DFT results

We ran LDA on Ga-site Ge in tetragonal GaZnAg6 (P4/mmm) (1 in 4) and found that its average DOS within approximately ±0.4 eV of the Fermi level is 0.307 states/eV per atom.